{"compound": "Zr2TcIn", "space_group": "P4/mmm, No. 123", "method": "r2SCAN", "room-temperature resistivity [micro-ohm cm]": 32.6}
{"compound": "Th3Al2Si3H", "space_group": "P-62m, No. 189", "method": "r2SCAN", "room-temperature resistivity [micro-ohm cm]": 42.4}